{"compound": "Si atom adsorbed on the Si termination of MnP-type NiSi(101)", "system": "surface atoms repositioned to the most stable arrangement identified in the cell of the ideal termination", "method": "r2SCAN", "remark": "this method missed its lab check on pure metals' adatoms; this form of the face wouldn't be stable in equilibrium", "Em (∥ [010]) [eV]": 0.04}